First-principles data

According to r2SCAN+U+rVV10, Tl4FeCl6 (Cc) has a site-averaged Fe spin moment (incl. induced contributions) of 4 μ_B.
According to r2SCAN, ScCuIn intermetallic (P-62m, #189) has a hyperbolic spectral bandwidth Δ(ħω) of 0.27 eV and an average interband contribution to Im(ε) in the 800–2500 nm range of 36.
According to r2SCAN+rVV10, rubidium nickel oxide (Rb3NiO2) (P42/mnm, #136) has a band gap pressure coefficient of -22.1 meV/GPa, a calculated volume deformation potential of the band gap a_V of 0.67 eV, a calculated rate of change of the minimum vertical gap with the natural logarithm of volume of 0.33 eV, a volume scaling exponent of the magnetic moment of 0.20 and a bulk modulus of 30.5 GPa.
At the r2SCAN level, strontium copper oxide (Sr4Cu2O7) (P21/c, #14) shows a bulk modulus B of 106 GPa.
At the r2SCAN level, Ca4In3 intermetallic (R-3m, #166) shows a volume-normalised absorption cross-section of a small spherical particle in water over 400–700 nm of 28 μm²/μm³ and a volume-normalised absorption cross-section of a small spherical particle in water over 700–1350 nm of 5.4 μm²/μm³.
At the r2SCAN level, zinc-blende GaAs (F-43m) shows a band gap pressure coefficient of 111 meV/GPa, a calculated volume deformation potential of the band gap a_V of -8.02 eV, a calculated rate of change of the minimum vertical gap with the natural logarithm of volume of -8.02 eV and a bulk modulus of 72.5 GPa. As measured, it has a pressure slope of the gap of 120 meV/GPa (direct gap, approximate) and a bulk modulus of 75.4 GPa (single crystal, 298 K, from single-crystal elastic constants).
At the HSE06 level, SrMgMn(PO4)2 (P-1, #2) shows a magnitude of the largest Mn magnetic moment within atomic spheres of 4.15 μ_B.
According to r2SCAN+rVV10, C4H14Cl4N2Pd (P21/c, #14) has an electric field gradient V_zz at N of 1.43 ×10²¹ V/m², an EFG asymmetry parameter η at the N site of 0.33, a N NQCC (absolute value) of 0.707 MHz and a highest NQR transition frequency for N of 0.589 MHz.